Simulation summary

Q: What does DFT-HSE06 give for the silicon vacancy (VSi) in beta-Si3N4 [P63/m] (charge 0, spin 1, about Cs symmetry, nucleus: N with 3 Si at 1.77 Å, 3.14 Å from the atom with the most spin)?
A: The smallest-magnitude principal value of the ¹⁴N hyperfine tensor is 0.52 MHz, the nitrogen-14 hyperfine interaction tensor eigenvalue with the middle absolute value is 0.83 MHz, the largest-magnitude principal value of the ¹⁴N hyperfine tensor is 3.31 MHz and the core spin-polarisation contribution to the ¹⁴N Fermi contact term is -0.87 MHz.